Computed values

[PBEsol] ScSnSe₂I [I4̄m2, #119] (remark: without LO-TO splitting): highest zone-center phonon = 250 cm⁻¹
[PBE] B2 NbRu [Pm3̄m, #221] (remark: without LO-TO splitting): highest zone-center phonon = 122 cm⁻¹